Simulation summary

Within r2SCAN on HSE06 geometries, a complex of Zr on the Ga site and Fe on the Ga site (ZrGa–FeGa) in beta-Ga2O3 [C2/m] (charge +1, spin 5/2, on the Ga site with 6 O at a mean 2.00 Å and the Ga site with 6 O at a mean 2.00 Å, about C1 symmetry, nucleus: Ga with 4 O at 1.83 to 1.86 Å, 3.29 Å from the atom with the most spin) is found to have a quadrupole coupling eQVzz/h of ⁶⁹Ga of 13.3 MHz and a net spin on the atom (in its Voronoi cell) of 0.007 electrons. A complex of Sn on the Ga site and Li on the Ga site (SnGa–LiGa) in GaN (charge 0, spin 1/2, about C1 symmetry, nucleus: Ga with 4 N at 1.92 to 1.95 Å, 1.94 Å from the atom with the most spin) was studied in HSE, where its quadrupole coupling eQVzz/h of ⁶⁹Ga equals 13.7 MHz, its field-gradient asymmetry η equals 0.36, its net spin on the atom (in its Voronoi cell) equals -0.006 electrons, its net s spin on the atom (in its PAW sphere) equals -0.006 electrons, its net p spin on the atom (in its PAW sphere) equals -0.011 electrons and its net d spin on the atom (in its PAW sphere) equals 0.009 electrons.